Simulation summary

PBEsol predicts that YSeH (P-6m2, hexagonal) (ε_[11-20] = +2.4%, uniaxial) has a cell volume per atom of 16.2 Å³ per atom.
LDA predicts that D022 TiAl3 (ε_[001] = +0.8%, uniaxial) has a calculated band gap of 0.00 eV. Experiment gives unstrained TiAl3 (phase not stated) a band gap of 0 eV (metallic, no gap).